Formula, Symmetry, Theory, Result
BaTeSe2, Pm, DFT (r2SCAN), ρ_calc 5.46 g/cm^3; formation energy ΔE_cp relative to the most competing phases 28 meV atom⁻¹; cohesive energy 3.55 eV atom⁻¹; total DOS at the Fermi energy 0.05 per eV per atom
Rh7Ir2, P-3m1, vdW-DF-cx, ρ_calc 14.86 g/cm^3; formation energy ΔE_cp relative to the most competing phases 8 meV atom⁻¹; total DOS at the Fermi energy 1.16 per eV per atom
Mg2CdZnSe4, I-42m, DFT (r2SCAN), ρ_calc 4.34 g/cm^3; formation energy ΔE_cp relative to the most competing phases 10 meV atom⁻¹; cohesive energy 3.14 eV atom⁻¹
Ti4O5, P4/n, DFT (r2SCAN), ρ_calc 5.00 g/cm^3; formation energy ΔE_cp relative to the most competing phases 54 meV atom⁻¹; cohesive energy 6.61 eV atom⁻¹; total DOS at the Fermi energy 0.37 per eV per atom